First-principles data

* adsorbed Ru monomer at a type-B step (triangular microfacet) on Pt(111): DFT-PBEsol shortest distance to an Pt atom at the bottom of the step 2.53 Å, Bader partial charge at the base of the step 0.45 e, magnitude of the Hirshfeld spin moment at the step's foot 2.06 μ_B
* single Pt adatom on a pseudomorphic Pt monolayer on Ir(111): r²SCAN+rVV10 (remark: the added element's arrangement is assumed) d(ad–Pt), shortest, most stable site 2.58 Å, adatom z coordinate at its ground-state site, with the clean surface's topmost atom at z = 0 2.02 Å, Bader charge at the lowest-energy site -0.08 e, adatom local spin magnetic moment, magnitude, by Hirshfeld analysis at the energetically most favorable site 0.00 μ_B, hcp-site energy referenced to the fcc site 0.115 eV